First-principles data

TaW6 in No. 12 ((001) biaxial strain, ε = -3.6%) was studied in DFT (r2SCAN), where its V/N equals 15.5 Å^3/atom.
Within DFT (PBEsol), cubic perovskite cesium cadmium tribromide is found to have a G_H of 13.47 GPa, an E_Hill of 35.07 GPa, a stiffness matrix element C11 of 53.97 GPa, a stiffness matrix element C12 of 17.18 GPa and a stiffness matrix element C44 of 10.92 GPa. As measured, CsCdBr3 (P63/mmc) has a shear modulus of 7.7 GPa (G66, approximate).
Ba2TiTaO6 in P4/mmm (+1.6% uniaxial strain along [001]) was studied in revPBE, where its V/N equals 14.0 Å^3/atom.
Within DFT (PBEsol), MnCo3 in No. 166 is found to have an enthalpy of formation of 0.12 eV atom⁻¹.
In2GaP2Sb in No. 156 was studied in PET-OMAD-S (machine-learned potential), where its lowest Γ-point phonon frequency excluding acoustic modes (imaginary reported as negative) equals 24.03 cm^-1.
Within vdW-DF-C09, RbVCrO6 in Imma is found to have an electron effective mass of 0.50 m_e.
Nb2W2Mo in No. 8 ((001) biaxial strain, ε = +3%) was studied in DFT (r2SCAN), where its distance from W to its farthest first-shell neighbor equals 2.863 Å and its strain perpendicular to the (001) plane equals -2.677 %.
Within DFT (r2SCAN), In2AlN2As in No. 6 is found to have a density of states within about 0.4 eV of the Fermi energy of 0.092 states/eV per atom.
Sc5Mn2B7 in No. 65 was studied in DFT (PBE), where its V/N equals 13.0 Å^3/atom.
Within DFT (PBEsol), ordered W0.5Mo0.5O3 in No. 103 (remark: doubtful) is found to have a directional harmonic mean hole mass ⟨1/m_h*⟩⁻¹ of 1.815 m_e.
Ca2Zn3Se2Te3 in R3m was studied in DFT (PBE), where its V/N equals 31.9 Å^3/atom.
HfS in P63mc was studied in DFT (PBEsol) (remark: doubtful: it includes the strain energy of another functional's geometry), where its total-energy difference E − E_P-6m2 equals 577.4 meV atom⁻¹.
TiSiO4 in I-4 (+0.5% biaxial strain in the (110) plane) was studied in DFT (PBE) (remark: doubtful: differences from other cells or methods may come from unequal k-meshes, smearings or other settings), where its electron effective mass equals 4.03 m_e.
Within DFT (PBEsol), PdPtNi2Si4 in No. 6 (under uniaxial strain of +4.5% in the [010] direction) is found to have a V/N of 13.5 Å^3/atom.
Mg6CdZnO8 in P4/mmm was studied in hybrid DFT (HSE06), where its theoretical smallest valence-to-conduction band gap at the same k-point equals 4.962 eV.
CuAlMo2O8 in P2 was studied in DFT (PBEsol), where its V/N equals 10.2 Å^3/atom.
An atomically thin sheet of Bi2Te2Se (under an in-plane biaxial strain of -0.8%) was studied in PBEsol+D3(BJ) (remark: doubtful: the k-points may have missed a band edge, or a crossing of bands), where its theoretical band gap E_g equals 0.96 eV.
tsumoite (bismuth monotelluride) (ε_biax = -3% in the (0001) plane, all other strains zero) was studied in GFN1-xTB (tight binding), where its energy relative to the unstrained structure equals 28.95 meV atom⁻¹ and its avg. in-plane stress (+ = tension) equals -5.333 GPa.
An atomically thin sheet of ordered Hf0.8Zr0.2S2 (+3% in-plane uniaxial strain perpendicular to the shortest lattice vector) was studied in DFT (PBE), where its E_vac − E_CBM equals 5.21 eV.
vacancy-ordered double perovskite cesium hexachlorostannate(IV) was studied in PBEsol+D3(BJ), where its G_H equals 9.13 GPa, its E_Hill equals 23.12 GPa, its stiffness matrix element C11 equals 24.74 GPa, its stiffness matrix element C12 equals 12.30 GPa and its stiffness matrix element C44 equals 11.82 GPa.
Rb2VAs in No. 19 was studied in DFT (PBE), where its largest on-site spin moment equals 2.570 μ_B.
Within MACE-MPA-0 (machine-learned potential), PbMg4SeTe4 in R3m is found to have an enthalpy of formation of -0.81 eV atom⁻¹.
PtSe in No. 216 was studied in PET-MAD-S 1.6 (machine-learned potential), where its enthalpy of formation equals -0.02 eV atom⁻¹.
Within DFT (r2SCAN), HgZn3Se4 in P3m1 is found to have an electron effective mass of 0.09 m_e.